Calculated properties

compound & space group & case & method & remark & result \\
\hline
amorphous phase of In-Ga-Zn-O with 2:3:1 cation stoichiometry & - & O atom (bonded to 2 In, 1 Ga and 1 Zn; 2.88 Å from the defect) at interstitial H (charge -1; as a hydroxyl; nearest metals Zn at 2.2 Å, In at 2.4 Å, In at 2.6 Å, In at 2.8 Å and Ga at 3.3 Å) & r²SCAN & not checked against measurements; a learned potential made the glass; metals trap two of the electrons, and in HSE06 such forms are almost never as stable as charge +1; without the cell's charged background, about 0.2 eV higher per unit of positive charge; with the core hole its sign may differ & initial-state O 1s core-level shift (CLS) from the mean O binding energy in the defect-free film -0.09 eV; initial-state O 1s core-level shift (CLS) from the same atom's binding energy in the pristine structure 0.01 eV \\
initially clean Rh(100) after adsorption of 13.9 N atoms per nm² & - & 1.15 nm² cell & r2SCAN+rVV10 & a rebuilt layer, which a real surface needn't reach; from a provisional projection; its electronic state is in doubt; r2SCAN+rVV10's magnetism here may be an artefact & average ICOHP(N–Rh) (added N bound to 5 Rh, one or more of which sit over 0.6 Å above it) -3.58 eV; N–Rh bond order ⟨ICOBI⟩ for added N with 5-fold Rh coordination and at least one bonded Rh more than 0.6 Å above it 0.48 \\
regular O atom near the interface of amorphous SiO2 on rutile SnO2(101) & - & 3.7 Å into the amorphous SiO2 from interface 1, total charge +1, reaction: O-H → H on another O, sought towards the channel's middle & HISS & one path at one site in one model; the reactants have a lower arrangement; not checked against measurements & ΔE = E_final − E_initial -0.62 eV \\
α-quartz SiO2 & P3221 & Mg on Si's site next to interstitial Na, charge 0, spin 1/2, about C1 symmetry, nucleus: O with 1 Si at 1.61 Å, 1 Mg at 1.92 Å and 1 Na at 2.43 Å, 2.34 Å from the atom with the most spin & r2SCAN on HSE06 geometries & - & oxygen-17 quadrupole coupling constant (QCC) -6.12 MHz; N↑ − N↓ in the atom's Voronoi cell 0.423 electrons \\
amorphous ternary oxide containing indium and zinc in a mole ratio of 1 to 3 & - & O atom (bonded to 3 In and 1 Zn; 2.92 Å from the defect) at an O vacancy (charge 0; the missing O was bonded to 4 Zn; nearest metals Zn at 1.2 Å, Zn at 1.5 Å, Zn at 2.6 Å, Zn at 3.0 Å and Zn at 3.0 Å) & r²SCAN & not checked against measurements; a learned potential made the glass; it may ionize in a larger cell; includes a lasting rearrangement of the glass; with the core hole its sign may differ & initial-state O 1s core-level shift (CLS) from the mean O binding energy in the defect-free film -0.21 eV; initial-state O 1s core-level shift (CLS) from the same atom's binding energy in the pristine structure -0.34 eV \\
Ru(0001) surface with a 1/4 ML p(2×2) oxygen adlayer in hcp hollow sites & - & C atom (bonded to H, 2 C and Ru; one of 5 alike) of intact adsorbed (benzene)(1,3-cyclohexadiene)ruthenium, coverage 0.99 per nm² & r2SCAN ΔSCF on r2SCAN+rVV10 geometries & its lab check passed, but had no case like this; partly dissociated, with a bond stretched by over 18%; at best metastable, as a reacted form is lower & C 1s binding energy (referenced to the Fermi level, calibrated to one measured line) 284.31 eV \\
Ia-3 In2O3 with 9.5×10²⁰ Mn atoms/cm³ occupying 3.12% of the In positions & - & periodic array of neutral dopants, site beside 6 O, at the undoped r2SCAN lattice, site symmetry 2, no spin-orbit coupling & TASK on r2SCAN geometries & not checked against measurements & calculated forbidden energy gap of the dopant-free host 2.672 eV \\
Cl at the asymmetric 60° grain boundary (-9 3 4)/(-5 -1 20) in C11b MoSi2 & - & lowest arrangement found, 3.32 solute atoms per nm² & RPBE & not checked against measurements; the solute changed the boundary's structure; counted from an added atom in the bulk, though it's lower there on a host's site; may not be converged with the cell's size; a lower structure may exist & segregation energy from an interstitial site in bulk MoSi2 (negative if bound) (mean per solute atom) -7.15 eV \\
the reaction Al(acac)I* → Al(acac)* + I* on Al-terminated Ni2Al3(10-11) & - & acac: acetylacetonate & r2SCAN+rVV10//rev-vdW-DF2 & this method puts whole depositions too far uphill & ΔrE for separately adsorbed species 0.24 eV \\
monoclinic HfO2 & P21/c & Sr on Hf's site next to interstitial Li, charge 0, spin 1/2, about C1 symmetry, nucleus: O with 3 Hf at 2.03 to 2.13 Å, 2.77 Å from the atom with the most spin & r2SCAN on HSE06 geometries & this charge is never the stable one; the sign means little, as η is near 1 & oxygen-17 quadrupole coupling constant (QCC) -0.57 MHz \\
film of HfO2 on SiO2-covered Si(001) & - & added P atom (bonded to 1 O at 1.63 Å and 2 Si at 2.31 Å; 0.4 Å into the Si from the Si/SiO2 interface at the channel's lower face) at a Si dangling bond (backed by two Si and one O) with P in place of the Si (charge 0; 0.4 Å into the Si from the Si/SiO2 interface at the channel's lower face) in a stack & HSE06 & one small model of the interface & phosphorus partial atomic charge (IAO scheme, ground state) 0.36 e \\
diamond cubic silicon & - & Se on a lattice site complexed with Au on a lattice site (SeSi–AuSi), in its lowest form at each charge & DD-r2SCAN & - & (0/1-) thermodynamic transition level above the valence band edge 0.97 eV; pressure coefficient of the (0/-1) transition level relative to the valence band maximum -3 meV/GPa; pressure coefficient of the energy separation from the (0/-1) level up to the CBM -14 meV/GPa \\
amorphous In-Zn oxide (In:Zn = 1:2) & - & H atom (neighbours Zn at 1.65 Å (which has 4 O), Zn at 1.67 Å (3 O); nearest O at 2.67 and 2.73 Å) at an O vacancy holding one H (charge -1; as H on metal; the missing O was bonded to 4 Zn; nearest metals Zn at 1.7 Å, Zn at 1.8 Å, Zn at 2.3 Å, Zn at 3.2 Å and Zn at 3.4 Å) & HSE06 on r2SCAN geometries & such values missed their lab check, which had only other elements; a learned potential made the glass; it may ionize in a larger cell; metals trap two of the electrons, and in HSE06 such forms are almost never as stable as charge +1; includes a lasting rearrangement of the glass & C_Q(²H) 0.087 MHz; ηQ 0.08 \\
gas-phase protolysis SiH3N(CH3)2 + (CH3)3CNH2 → SiH2(N(CH3)2)(NHC(CH3)3) + H2 & - & - & ωB97X-D3(BJ) & - & Δ‡S at 298 K and 1 bar (singlet PES, referenced to separated reactants) -194.6 J/(mol K); zero-point vibrational energy contribution to the enthalpy of activation from separated reactants along the singlet path -3.3 kJ/mol \\
AlSb (F-43m) with 6.25% of the Sb atoms replaced by O (1.1×10²¹ cm⁻³) & - & periodic array of neutral dopants, at the undoped r2SCAN+rVV10 lattice, site symmetry 3m, no spin-orbit coupling & TASK on r2SCAN geometries & not checked against measurements & calculated forbidden energy gap of the dopant-free host 2.083 eV \\
Sb-doped 2H-MoSe2 (P63/mmc, 6.25% of Se sites substituted, 2.0×10²¹ cm⁻³) & - & bulk layered crystal, periodic array of neutral dopants, at the undoped r2SCAN+rVV10 lattice, no spin-orbit coupling & r2SCAN on r2SCAN+rVV10 geometries & the same calculation in HSE06 missed its lab check & calculated change in Eg on adding as many holes to the undoped host in jellium 0.016 eV \\